Calculated properties

- HfZrO4 (Pc), Al on Zr's site, polar orthorhombic phase, Hf and Zr in alternate (001) planes, charge 0, spin 1/2, about C1 symmetry, nucleus: O with 1 Al at 1.99 Å, 1 Zr at 2.04 Å and 1 Hf at 2.15 Å, 2.45 Å from the atom with the most spin: DFT-HSE06 (remark: a lower, rearranged state exists) isotropic hyperfine parameter a for ¹⁷O -21.5 MHz, ¹⁷O dipolar hyperfine coupling T (A∥ = a_iso + 2T) -18.0 MHz, quadrupolar coupling constant χ of oxygen-17 -1.44 MHz, EFG asymmetry (V_xx − V_yy)/V_zz 0.62, net spin within the atom's Voronoi cell 0.104 electrons, s-orbital spin population in the atom's PAW sphere 0.003 electrons
- amorphous Ga-Zn oxide (Ga:Zn = 2:1), O atom (bonded to 2 Ga and 1 Zn at 1.84 to 1.99 Å), defect-free, quenched sample 1: r2SCAN with semicore states (remark: such values missed their lab check; a learned potential made the glass) oxygen-17 quadrupolar coupling C_Q 5.53 MHz